First-principles data

| Compound | Space group | Case | Functional | Remark | Result |
|---|---|---|---|---|---|
| amorphous In-Ga-Zn oxide (In:Ga:Zn = 10:1:1) | - | O atom (bonded to 3 In; 3.32 Å from the defect) at an O vacancy holding one H (charge -1; as H on metal; the missing O was bonded to 4 In; nearest metals In at 1.7 Å, In at 1.9 Å, In at 2.2 Å, In at 3.1 Å and In at 3.7 Å) | r²SCAN | not checked against measurements; a learned potential made the glass; it may ionize in a larger cell; metals trap two of the electrons, and in HSE06 such forms are almost never as stable as charge +1; without the cell's charged background, about 0.2 eV higher per unit of positive charge; with the core hole its sign may differ | ΔE_B(O 1s, initial state) with respect to the pristine-film O average -0.14 eV; initial-state contribution to the O 1s binding energy shift, referenced to the same atom with no defect present -0.14 eV |
| free pair of neutral argon and lead atoms | - | lowest electronic state found, spin-unrestricted | scalar-relativistic r²SCAN | - | number of excess majority-spin electrons at a distance of 1.3 Å 2; number of excess majority-spin electrons at a distance of 1.4 Å 2; number of excess majority-spin electrons at a distance of 1.5 Å 2; number of excess majority-spin electrons at a distance of 1.6 Å 2; number of excess majority-spin electrons at a distance of 1.8 Å 2; number of excess majority-spin electrons at a distance of 2 Å 2 |
| borophosphosilicate glass with three B and two P to 14 Si (modelled as Si28B6P4O75) | - | one H2O molecule, at one cell's lowest site, centred 2.32 Å from the nearest atom of the undisturbed glass, closest contact H to O 1.54 Å, at rest | r²SCAN+rVV10 | the glass is a bond-switching model | highest harmonic frequency of the guest (host atoms fixed) 3440 cm-1; 2nd highest harmonic vibrational wavenumber of the guest in the rigid glass 3000 cm-1; 3rd highest harmonic frequency from the guest-only partial Hessian 1660 cm-1; harmonic vibrational frequency of the guest's 4th highest mode with the glass atoms frozen 930 cm-1; harmonic vibrational frequency of the guest's 5th highest mode with the glass atoms frozen 810 cm-1; harmonic vibrational frequency of the guest's 6th highest mode with the glass atoms frozen 660 cm-1 |
| aqueous cleavage of the As-O bond of As(OH)2-OAs(OH)2 (a cluster model of the native oxide of a III-V compound of As) by H3PO4 | - | 3 further explicit waters, etchant at 1 mol/L, direct path with no adduct | ωB97M-V/SMD//B3LYP-D4 | this method missed its lab check | reactant complex (RC) electronic energy relative to infinitely separated reactants -40.4 kJ mol⁻¹; electronic energy of the transition state relative to the separated reactants (As-O forms and As-O breaks) 7.6 kJ/mol; electronic energy ΔE of the product complex referenced to the free reactants -48.9 kJ mol⁻¹ |
| Cu(CH₃CH(CH₃)NC(CH₃)NC(CH₃)CH₃)/Cu(111) | - | - | r²SCAN+rVV10//rev-vdW-DF2 | the same calculation in rev-vdW-DF2 missed its lab check | formation energy ΔE_f with respect to solid copper and gaseous CH₄, NH₃ and H₂ 7.65 eV |
| a-In–Ga–Zn–O with cation ratio In:Ga:Zn = 3:1:1 | - | O atom (neighbours Ga at 2.01 Å (which has 5 O), In at 2.20 Å (5 O), In at 2.20 Å (5 O), In at 2.27 Å (5 O)), defect-free, quenched sample 3 | r²SCAN | not checked against measurements; a learned potential made the glass | ΔE_B(O 1s, initial state) with respect to the pristine-film O average 0.01 eV |
| 2% biaxially compressed free-standing ML 2H-WSe₂ containing one N_Se defect | - | - | rev-vdW-DF2 | a lower bound, as the guest's own compounds aren't counted; not checked against measurements | neutral dopant formation energy in W-rich conditions with N₂(g) as the N reference 0.12 eV; neutral dopant formation energy in Se-rich conditions with N₂(g) as the N reference 0.84 eV |
| monoclinic HfO₂, space group P21/c, with Gd on 12.5% and Ta on 12.5% of cation sites | - | stress-free, one quasi-random Hf24Gd4Ta4O64 cell | r²SCAN+rVV10 | - | mass density ρ 9.951 g/cc; effective polar phonon frequency 331 cm-1 |
| surface obtained by adding 1.7 HF units per nm² to clean Si(100) with p(2×2) dimer buckling | - | recoil ejection of H from the surface, kick along the outward normal to the H atom, which has 1 H-Si bond to the surface and lies 0.07 Å below the highest atom, 1.18 nm² cell at 0 K | r²SCAN molecular dynamics | this method missed its lab check on differences between elements' cohesive energies | E_th for recoil ejection 3.58 eV; threshold recoil energy normalized to the frozen-atom removal energy 1.03 |
| amorphous InGaO_x (In/Ga = 1/2) | - | O atom (bonded to 1 In and 2 Ga; 3.90 Å from the defect) at an O vacancy holding one H (charge -1; as H on metal; the missing O was bonded to 2 In and 1 Ga; nearest metals Ga at 1.5 Å, In at 2.0 Å, In at 2.4 Å, Ga at 3.0 Å and Ga at 3.4 Å) | HSE06 on r²SCAN geometries | such values missed their lab check; a learned potential made the glass; metals trap two of the electrons, and in HSE06 such forms are almost never as stable as charge +1 | ¹⁷O NMR quadrupolar coupling parameter C_Q 5.17 MHz |
| Ga₃Hf₃Nb₂ | P6₃/mcm, No. 193 | r2SCAN structure | HSE06 | - | Fermi velocity averaged over the Fermi surface 4.73 ×10⁵ m/s |
| amorphous In-Ga-Zn oxide (In:Ga:Zn = 2:3:1) | - | O atom (bonded to 2 Ga and 1 Zn at 1.82 to 2.00 Å), defect-free, quenched sample 2 | r²SCAN | such values missed their lab check; a learned potential made the glass | ¹⁷O NMR quadrupolar coupling parameter C_Q 6.43 MHz; η_Q 0.08 |
| geminal-silanol-terminated α-quartz SiO₂(0001) (9.7 OH nm⁻²) | - | etch step (*O)SiCl3 + HCl(g) + H2O(g) → *OH + H2O(g) + SiCl4(g) (HCl breaking the last Si-O back bond, with H2O as the proton's relay; once the site has reacted with 1 HCl), 1.44 nm² cell | r²SCAN+rVV10 | - | outward surface dipole change per cell from before to after the step, with any gas-phase product removed -0.12 e Å |
| vacant Ge site near the interface between a pseudomorphic Si₀.₅Ge₀.₅ layer and its Si(001) substrate | - | 2.1 Å into the Si0.5Ge0.5 from interface 1, at a site bonded to 2 Ge + 2 Si | HSE06 | one site in one model; this method missed its lab check; includes rebonding | vertical CTL from q = -1 to q = -2 with respect to the Si₀.₅Ge₀.₅ VBM 0.72 eV; Franck-Condon relaxation energy in charge state -2 after the vertical transition from -1 0.27 eV; vertical CTL from q = -2 to q = -1 with respect to the Si₀.₅Ge₀.₅ VBM 0.23 eV; Franck-Condon relaxation energy in charge state -1 after the vertical transition from -2 0.22 eV; configuration-coordinate difference ΔQ between the -1 and -2 charge states 8.2 amu^½ Å |
| dimerized (100) surface of Si₀.₅Ge₀.₅ with (2×1) periodicity and one hydrogen atom adsorbed on each dimer atom | - | O atom (bonded to 2 Si of the surface) of reacted O3 (split into O (on Si) and O2 (on Ge and Si)), coverage 0.82 per nm² | r²SCAN on r²SCAN+rVV10 geometries | one random arrangement of the alloy; other products may be lower | ground-state Bader charge of O -1.62 e; Bader charge of O with the core hole (hole charge included) -0.96 e; Bader electrons gained by the adsorbate upon core-hole creation (overestimates the charge transfer) 0.31 |
| the reaction CH3Cl* → CH3* + Cl* on Co/Si-terminated CoSi2(110) | - | - | r²SCAN+rVV10//rev-vdW-DF2 | not checked against measurements | energy change of the surface reaction, each species adsorbed on its own -1.44 eV |